Q: What does DFT-PBEsol give for LuTiH4 (P4/mmm, No. 123)?
A: The bulk modulus is 119 GPa.

Task: estimate the DFT-PBEsol result for NbTa (Pm-3m, No. 221).
Answer: bulk modulus 195 GPa